Calculated properties

Crystal, System, Theory, Summed spin population Σρ(Co) [electrons], Summed spin population Σρ(Hf) [electrons], Summed spin population Σρ(O) [electrons]
m-hafnium oxide, "cobalt at an interstitial site, charge +1, spin 1, about Ci symmetry", HSE06, 1.92, -0.06, 0.14